Within DFT (LDA), the bilayer with SnSe2 below and SnSSe above, AbC AcB stacking, SnSSe layered Se-Sn-S from the bottom (sites lettered from the bottom, anions in capitals, strained to a common lattice) (remark: not checked against measurements) is found to have a valence band edge Ev relative to the vacuum above the top surface of -6.246 eV and a conduction band edge Ec relative to the vacuum level on the upper side of -5.675 eV.

the gas-phase reaction Ti(NHMe)(OMe)3 → Ti(OMe)3 + NHMe was studied in a collision-limit estimate on ωB97M(2)//PBE0-D3(BJ) (remark: not checked against measurements), where its log10 of the upper limit to the high-pressure-limit rate constant (s⁻¹) at 200 °C equals -15.3, its log10 of the upper limit to the high-pressure-limit rate constant (s⁻¹) at 300 °C equals -9.2 and its log10 of the upper limit to the high-pressure-limit rate constant (s⁻¹) at 400 °C equals -5.0.

the gas-phase dissociative ionization e⁻ + InCp3 → InCp2 + Cp⁺ + 2 e⁻ was studied in B2GP-PLYP-D3(BJ)//ωB97X-D3(BJ) (remark: not checked against measurements), where its thermochemical threshold at 0 K equals 10.40 eV.

In_Mg-doped MgZnO2 (Pmc21) at 6.25% site fraction, 1.3×10²¹ In/cm³ (ordered alloy, periodic array of neutral dopants, at the undoped r2SCAN lattice, site symmetry m) was studied in DFT (r2SCAN) (remark: not checked against measurements), where its average In nearest-neighbor distance equals 2.083 Å, its min. NN distance of In equals 2.074 Å, its longest In nearest-neighbor bond length equals 2.100 Å, its displacement of the In atom from its ideal lattice site equals 0.01 Å and its average first-nearest-neighbor (1NN) distance at the host site prior to substitution equals 1.964 Å.

polar orthorhombic (Pca21) Hf0.5Zr0.5O2 with La on 6.25% of the cation sites and Ta on 6.25% of the cation sites ((001) film at +2% biaxial strain, one quasi-random Hf14Zr14La2Ta2O64 cell, single domain, axis 1 the long one and 3 along the polarization as counted from fluorite) was studied in r2SCAN+rVV10 (remark: not checked against measurements), where its elastic constant C44 equals 80 GPa, its elastic constant C55 equals 58 GPa and its elastic constant C66 equals 94 GPa.

The reaction Cl(g) → Cl(surface) on Cl-covered In0.5Ga0.5As(110) at a coverage of 4.1 Cl atoms/nm², starting from the clean surface (1.46 nm² cell) was studied in r2SCAN+rVV10 (remark: this method missed its lab check on metals; a rebuilt layer, which a real surface needn't reach; the alloy is an ordered stand-in), where its mean energy of reaction for building up this coverage from zero equals -3.22 eV.

A C atom (in C8H17FeN2; bonded to H, N and 2 C; one of 2 alike) of the adsorbed product of the step O-H* + Fe(iPr-amd)2 → O-Fe(iPr-amd)* + HiPr-amd (iPr-amd = N,N'-diisopropylacetamidinato) on α-cristobalite SiO2(101) with 4.9 single silanols per nm² (coverage 0.61 per nm²) was studied in r2SCAN+rVV10 (remark: the product may have lower forms), where its length of the C–H bond equals 1.10 Å, its length of the C–N bond equals 1.47 Å, its d_C-C equals 1.53 Å and its height relative to the topmost heavy atom of the surface before adsorption equals 1.2 Å.

Zr on the Mg site in MgO (magnesium oxide) (charge 0, spin 1, about D4h symmetry, nucleus: Zr with 6 O at 2.21 to 2.28 Å, part of the defect and with the most spin) was studied in DD-PBE0 on HSE06 geometries (remark: hardly checked against measurements for such a metal; much of the isotropic part may be the PAW potential's error; the isotropic part is numerically unsure by about 3 MHz; the orbital term is left out, and may be large; the isotropic part lacks core polarization), where its isotropic hyperfine parameter a for zirconium-91 equals 146 MHz.

Within RPBE, Si diffusion along the Σ9 (114)[1-10] symmetric tilt grain boundary in bcc Mo (remark: the same calculation in r2SCAN missed its lab check) is found to have an energy of substitutional Si relative to the lowest-energy Si configuration there of 0.00 eV, a relative energy of the substitutional Si–vacancy pair on Mo sites, referenced to the most stable Si state there of 1.46 eV and an energy of interstitial or interstitialcy Si above the most favourable Si configuration there of 0.83 eV.

Within DFT (r2SCAN), the La-P pair (La_Hf–P_Si) in hafnon (HfSiO4) (charge 0, C2v symmetry, local vibrational mode: the only one) (remark: may lie within the host's longitudinal optical band) is found to have a kinetic energy distribution (KED) fraction for the P atom in the defect of 0.24, a mode kinetic energy fraction on O at 1.52 Å from the defect P atom (higher value of 2 such neighbors) of 0.09, a KE(O)/KE(mode) for O at 1.52 Å from defect P (lower ratio of 2 such atoms) of 0.09, a mode kinetic energy fraction on O at 1.54 Å from the defect P atom (higher value of 2 such neighbors) of 0.08, a KE(O)/KE(mode) for O at 1.54 Å from defect P (lower ratio of 2 such atoms) of 0.08 and a tilt of the defect P atom's oscillation direction away from the c-axis of 0 degrees.

An O atom (neighbours Ga at 1.89 Å (which has 4 O), In at 2.08 Å (3 O), In at 2.17 Å (5 O); 3.21 Å from the defect) at an O vacancy holding one H (charge 0; as H on metal; the missing O was bonded to 2 In, 1 Ga and 1 Zn; nearest metals Ga at 1.8 Å, Zn at 2.0 Å, In at 2.3 Å, In at 3.6 Å and In at 3.7 Å) in melt-quenched amorphous InGaZnO4 (quench rate 270 K/ps) was studied in DFT (r2SCAN) (remark: not checked against measurements; a learned potential made the glass; this form is never the stable one in HSE06), where its isotropic hyperfine interaction constant of the ¹⁷O nucleus equals -67.6 MHz, its smallest-magnitude ¹⁷O A-tensor principal component equals -55.0 MHz, its intermediate-magnitude principal value of the ¹⁷O hyperfine tensor equals -55.3 MHz and its largest-magnitude ¹⁷O A-tensor principal component equals -92.5 MHz.

Within DFT (r2SCAN), a Zn atom (bonded to 4 O; to 5 O without the defect; 2.91 Å from the defect) at an O vacancy holding two H (charge 0; as two H on metals; the missing O was bonded to 2 In and 1 Ga; nearest metals In at 1.8 Å, In at 2.1 Å, Ga at 2.9 Å, In at 3.2 Å and In at 3.5 Å) in In-Ga-Zn oxide (amorphous, 10:1:1 metal atomic ratio) (remark: such values missed their lab check; a learned potential made the glass) is found to have a ⁶⁷Zn quadrupolar coupling constant C_Q of 37.1 MHz and an EFG tensor asymmetry of 0.33.

interstitially incorporated H in amorphous In–Ga–Sn–Zn–O (atomic ratio In:Ga:Sn:Zn = 2:1:1:2) (145-atom sample no. 1, Fermi level at the conduction band minimum, against ½H2) was studied in DFT (r2SCAN) (remark: a learned potential made the glass; not checked against measurements), where its E_form (q = +1, most stable site) equals -1.22 eV and its defect formation energy at the lowest-energy site (q = -1, only the hydride counted for q = -1) equals 1.38 eV.

Within rev-vdW-DF2, the Si2H6* → 2SiH3* step on Si-terminated TaSi2(10-12) + 11.8 Si/nm² (1.53 nm² cell) is found to have a transition-state Si–Si bond length for the bond being broken of 2.58 Å, a ν_imag of the transition state (magnitude, slab frozen) of 171 1/cm, a net QTAIM charge on the adsorbate in the transition state of 0.01 e and a change in forward activation energy on including zero-point energy of -0.05 eV.

Zr substituting for Ni at the Σ5 (210)[001] symmetric tilt grain boundary in CsCl-type NiAl (one Zr atom per 0.37 nm² of boundary, pulled along its normal at 0 K with the lateral lattice held, 88-site bicrystal 5.7 Å across at its narrowest with boundaries 14 Å apart) was studied in DFT-PBEsol (remark: not checked against measurements; a rearranged structure's, as it gave way in part first, so it may depend much on the loading steps; usually a few % past an instability), where its maximum normal stress in a first-principles tensile test equals 14.9 GPa.

Within DFT-PBEsol, W(110) with a 1 ML pseudomorphic Ru cap (remark: the clean slab's structure differs between functionals; the added element's arrangement is assumed) is found to have an E_vac − EF of 4.49 eV.

Within hybrid DFT (HSE06), the Al-N pair (Al_Ge–N_O) in rutile GeO2 (P42/mnm, no. 136) (charge +1, spin 1/2, about C1 symmetry, nucleus: Ge with 5 O at 1.84 to 1.92 Å and 1 N at 1.94 Å, 1.94 Å from the atom with the most spin) (remark: this charge is never the stable one; the isotropic part lacks core polarization) is found to have a ⁷³Ge isotropic HF parameter a of 13.9 MHz and a ⁷³Ge anisotropic hf coupling A_aniso (A∥ = A_iso + 2A_aniso) of 0.39 MHz.

Within DFT (LDA), a bilayer of α-In2Se3-type In2S3 (fourfold side down) on α-In2Se3-type In2S3 (fourfold side up) in AcBbA AbBcA stacking (at +2% biaxial strain, sites lettered from the bottom, anions in capitals) (remark: not checked against measurements; a layer's own planes slip at some shifts, so it may keep its form only by symmetry) is found to have a relative energy (AcBbA BcCaB stacking taken as zero) of 89.99 meV per unit cell and a van der Waals gap (distance between facing atomic planes) of 3.693 Å.

gaseous Mo(PF3)3 (name: tris(trifluorophosphine)molybdenum) was studied in G0W0@ωB97X-D3(BJ)//ωB97X-D3(BJ) (remark: not checked against measurements), where its EB of occupied level 1 (numbered from the HOMO, degenerate levels grouped) equals 8.7 eV, its EB of occupied level 2 (numbered from the HOMO, degenerate levels grouped) equals 8.9 eV, its EB of occupied level 3 (numbered from the HOMO, degenerate levels grouped) equals 12.7 eV, its EB of occupied level 4 (numbered from the HOMO, degenerate levels grouped) equals 13.5 eV, its EB of occupied level 5 (numbered from the HOMO, degenerate levels grouped) equals 15.3 eV and its EB of occupied level 6 (numbered from the HOMO, degenerate levels grouped) equals 15.7 eV.

Within DFT (r2SCAN), an In atom (bonded to 5 O at 2.14 to 2.16 Å) in In-Ga-Zn oxide (amorphous, 2:1:3 metal atomic ratio) (defect-free, quenched sample 5) (remark: such values missed their lab check, which had only other elements; a learned potential made the glass) is found to have a quadrupole coupling constant C_Q of ¹¹⁵In of 234 MHz and an EFG tensor asymmetry of 0.46.

Within DFT (r2SCAN), Mo interstitial at the perfect 60° dislocation in Si (Fd-3m, no. 227) (Burgers vector 1/2⟨110⟩, line along ⟨110⟩, glide plane (111), core structure: glide set, with a 5/7 ring and its core atoms paired along the line, one defect per 15.4 Å of line) is found to have a Mo nearest-neighbour distance at the dislocation core (q = 0) of 2.32 Å, a Löwdin charge on Mo at the dislocation core in charge state 0 of 0.14 e, a distance of the lowest-energy site from the dislocation core centre, charge state 0 of 4.0 Å and a Voronoi excess volume, before segregation, of its most favourable core site at charge 0 of -0.6 %.

Within CCSD(T)//ωB97X-D3(BJ), the gas-phase DI process e⁻ + Ni(CO)2(N2) → 2e⁻ + Ni(CO)(N2)⁺ + CO (remark: not checked against measurements; a large triples correction) is found to have a thermochemical threshold at 0 K of 9.06 eV.

Within r2SCAN+rVV10 on rescaled PBEsol geometries, the solute element W at the (0001)-oriented free surface of Ru (P63/mmc, no. 194) (unreconstructed, with the A step (close-packed, with a square microfacet), on the vicinal (01-19) surface with terraces 10.5 Å wide on average, between A and B steps in turn, one W per 8.1 Å of step, with W in place of a step-edge Ru atom) is found to have a W site moment, m(W) of 0.0 μB.

Within harmonic transition-state theory on rev-vdW-DF2, the reaction SiCH2CHCH2* → CH2CHCH2* + Si* on Ni/Si-terminated NiSi(010) (axes b < a < c) (remark: this method missed its lab check on barriers; the barrier may be too low, as DFT didn't follow the whole path) is found to have a decadic logarithm of the forward rate coefficient in s⁻¹ at 200 °C of 7.1, a decadic logarithm of the forward rate coefficient in s⁻¹ at 300 °C of 8.3, a decadic logarithm of the forward rate coefficient in s⁻¹ at 400 °C of 9.2 and a lg(k_rev/s⁻¹) at 300 °C, site-normalised, unit coverages of 7.4.

An O atom (neighbours Ga at 1.88 Å (which has 4 O), In at 2.10 Å (5 O), In at 2.12 Å (5 O); 3.07 Å from the defect) at an O vacancy holding one H (charge -1; as H on metal; the missing O was bonded to 2 In and 1 Ga; nearest metals Ga at 1.9 Å, In at 2.2 Å, In at 2.3 Å, In at 3.0 Å and In at 3.6 Å) in amorphous In-Ga oxide (In:Ga = 2:1) was studied in r2SCAN ΔSCF (remark: not checked against measurements; a learned potential made the glass; it may ionize in a larger cell; metals trap two of the electrons, and in HSE06 such forms are almost never as stable as charge +1; includes a lasting rearrangement of the glass; without the cell's charged background, about 0.2 eV higher per unit of positive charge), where its ΔBE(O 1s) relative to the O mean in the defect-free film equals 0.00 eV.

Within DFT (r2SCAN), one impact of a neutral 15 eV Ar atom on Si0.5Ge0.5(100)-(2×1), with one Cl on each dimer atom (incident along the normal, on a line that passes 0.53 Å from Cl 2.0 Å above the top and 1.22 Å from Ge at the top, slab at 0 K, at the moment of the greatest force on the projectile) (remark: not checked against measurements; one trajectory, not a mean) is found to have a PE vs. resting slab + distant projectile of 7.63 eV.

Within DLPNO-CCSD(T)/CBS//B3LYP-D4 plus ωB97M-V/SMD solvation, OH⁻-induced Si–H bond rupture in SiH(SiH3)F-H (a molecular model of silicon) in aqueous media (3 further explicit waters, etchant at 1 mol/L, associative path) (remark: this method missed its lab check; another path, with a much lower barrier, may be taken instead; rough, as its top isn't a saddle) is found to have a Gibbs free energy of activation ΔG‡ at 25 °C for the greatest climb from the reactants or any previously reached minimum of 43.9 kJ/mol and a log10 of the per-bond transition state theory rate in s⁻¹ at 25 °C in 1 M etchant of 5.1.

The Mg-Li pair (Mg_Hf–Li_i) in monoclinic HfO2 (P21/c, no. 14) (charge 0, spin 1/2, about C1 symmetry, nucleus: Hf with 7 O at 2.03 to 2.23 Å, 2.18 Å from the atom with the most spin) was studied in PBEsol on HSE06 geometries (remark: this charge is never the stable one), where its local spin population from Voronoi analysis equals -0.010 electrons.

the gas-phase ligand exchange WOF4 + AlI3 → WOF3I + AlFI2 was studied in collision-limit rate theory on r2SCAN-D4//ωB97X-D3(BJ) (remark: not checked against measurements; no saddle was found, and the real rate may be far lower), where its common logarithm of an upper bound on the second-order rate coefficient in cm³ molecule⁻¹ s⁻¹ at 100 °C in the infinite-pressure limit equals -9.9, its common logarithm of an upper bound on the second-order rate coefficient in cm³ molecule⁻¹ s⁻¹ at 200 °C in the infinite-pressure limit equals -9.8, its common logarithm of an upper bound on the second-order rate coefficient in cm³ molecule⁻¹ s⁻¹ at 300 °C in the infinite-pressure limit equals -9.7 and its common logarithm of an upper bound on the second-order rate coefficient in cm³ molecule⁻¹ s⁻¹ at 400 °C in the infinite-pressure limit equals -9.7.

a substitutional H on an O site in amorphous indium tungsten oxide (In/W = 5/1) (mean over sites) was studied in HSE06 + transition-state theory with r2SCAN prefactors (remark: a learned potential made the glass; not checked against measurements; in r2SCAN it would probably ionise first at some sites), where its log10 rate constant (s⁻¹) at 100 °C for transfer of H from metal to oxygen forming OH, lowest-barrier path, charge state +1 equals -1.5, its log10 rate constant (s⁻¹) at 250 °C for transfer of H from metal to oxygen forming OH, lowest-barrier path, charge state +1 equals 2.6 and its log10 rate constant (s⁻¹) at 400 °C for transfer of H from metal to oxygen forming OH, lowest-barrier path, charge state +1 equals 5.0.

Bi on the Ga site in beta-Ga2O3 (C2/m, no. 12) (octahedral Ga site, neutral, 1e20 defects/cm³, axes b < c < a) was studied in r2SCAN + T-matrix and Boltzmann transport (remark: this method missed its lab check), where its lattice thermal conductivity along the a axis at 300 K equals 9.19 W/m-K, its κL along b at 300 K equals 15.2 W/m-K and its lattice thermal conductivity κL along c* at 300 K equals 11.7 W/m-K.

An In atom (bonded to 5 O at 2.09 to 2.17 Å) in amorphous In-Zn-O with In:Zn = 2:1 (defect-free, quenched sample 4) was studied in DFT (r2SCAN) (remark: such values missed their lab check, which had only other elements; a learned potential made the glass), where its quadrupole coupling constant C_Q of ¹¹⁵In equals 247 MHz and its EFG tensor asymmetry equals 0.19.